DFT results

- Ta11Ru6Hg2 (space group I4/mmm), (001) surface: r²SCAN (remark: on (001), next to Ru) barrier to splitting adsorbed O2 in r2SCAN 0.35 eV, energy of O2's fragments side by side in r2SCAN -1.99 eV